formula, system, theory, remark, "log10 of the rate constant of crossing the barrier in s⁻¹ (from the adsorbed state, 400 °C)"
low-cristobalite SiO2(101) with 4.9 single silanol groups per square nanometre, "reaction O-MoCl4* + H2O2 → O-MoCl3(OOH)* + HCl (co-reactant's ligand exchange; following O-H* + MoCl5 → O-MoCl4* + HCl; the grafted Mo is bonded to one O of the surface), 1.63 nm² simulation cell", transition-state theory on rev-vdW-DF2//r2SCAN+rVV10, r2SCAN+rVV10 missed its lab check on barriers; a lower path may exist; the products lie above the transition state; the saddle may be that of another motion, 8.8